With SevenNet-0 (machine-learned potential), we obtain for Y₃NiGa₃Sn₂ (P6̄2m) a bulk elastic modulus of 63 GPa. With PBEsol+D3, we obtain for Bi substituting for Se (next to 4 Zn) in Cd2Zn2SSe3 (P3m1) (1 in 12) (remark: doubtful: the moment doesn't fit the electron count, so bands are partly filled on this k-mesh) a theoretical energy gap between occupied and unoccupied states of 0.000 eV. Calculations on Hf at the Ti position in TiTaWRu (P4mm) (1 in 8) with HSE12 yield a density of states N(E) averaged over approximately E_F ± 0.4 eV of 0.409 states/eV per atom. Calculations on the (101̄0) surface plane of Ti₃Co₂Au₃ (P6̄2m) (11.8 Å film) with HSEsol (remark: doubtful: it includes the strain energy of another functional's geometry) yield a specific surface energy of 2.76 J/m2. Calculations on Mo at the Mg position in double perovskite MgLa₂GeO₆ (1 in 4) with HSE yield a cell parameter a of 5.575 Å, a c of 13.19 Å, an average distance from the dopant site to its 6 nearest neighbors of 2.142 Å and a change in cell volume per atom of 1.411 %. Calculations on Cd at the Ag position (next to 5 Ag and 5 Sc) in Sc₂AuAg₃ (P4mm) (1 in 12) with r²SCAN yield an energy of substitution of 0.04 eV. With HSE, we obtain for the (010) surface plane of Cs₂SnZn₂Te₄ (C2/m) (9.0 Å film) a theoretical lowest direct band-gap energy E_dir of 1.716 eV. Calculations on Pb₄Cd₃Te₂SSe₄ (Cm) with GGA-PBEsol yield an average distance between S and its 6 nearest neighbours of 2.924 Å and an average distance between Te and its 6 nearest neighbours of 3.085 Å.